DFT results

α-cristobalite SiO<sub>2</sub>(101) with 2.4 trimethylsilyl-capped oxygen atoms and 2.4 OH groups per nm², band of the antisymmetric deformation of CH3 bonded to Si (6 modes per cell) at the reacting site before the step O-H* + HfCl4 → O-HfCl3* + HCl, computational cell 1.6 nm² in area by rev-vdW-DF2 (remark: such values missed their lab check in r2SCAN+rVV10; one of several forms of this termination) -> intensity-weighted mean harmonic frequency 1408 cm-1